Calculated properties

1. C on O's site with added F near the interface of amorphous SiO2 on amorphous InGaZnO4 (model 2), 4.0 Å into the amorphous InGaZnO4 from interface 1: TASK (remark: one site in one model; the glass itself may hold the carrier; includes a wider rearrangement of the stack; the same calculation in HSE06 missed its lab check) transition level above valence band of amorphous InGaZnO4 (+3/+1) 1.84 eV
2. O vacancy with extra H and F, near the a-Al2O3/a-InGaZnO4 interface, 0.7 Å into the amorphous InGaZnO4 from interface 2: TASK (remark: one site in one model; a metastable level in HSE06; the glass itself may hold the carrier; the same calculation in HSE06 missed its lab check) transition level above valence band of amorphous InGaZnO4 (+1/0) 0.25 eV